Simulation summary

Crystal & System & Theory & Remark & BE(Cl 2p3/2) relative to E$_{vac}$ of the surface prior to adsorption (single-line experimental calibration) [eV] \\
\hline
α-cristobalite SiO$_2$ (101) with silanol number α$_{OH}$ = 4.9 nm⁻² (single silanols) & Cl atom (in ClMoO2; bonded to Mo) of the adsorbed product of the step O-SiMe3* + MoO2Cl2 → O-MoO2Cl* + SiMe3Cl (earlier: SiMe3(NMe2) binds at O-H and loses NMe2 as HNMe2), areal coverage of 0.61 per square nanometer & PBEsol ΔSCF on r2SCAN+rVV10 geometries & its lab check passed, but had no case like this; the product may have lower forms & 205.49 \\